Formula & Symmetry & System & Functional & Result \\
\hline
orthorhombic ordered Si$_{1.5}$Sn$_{0.5}$C & Cmc2$_1$, no. 36 & - & GGA-PBEsol & heat of formation 0.30 eV/atom \\
InSbSTe2 & - & sheet & GGA-PBE & computed bandgap energy 0.49 eV \\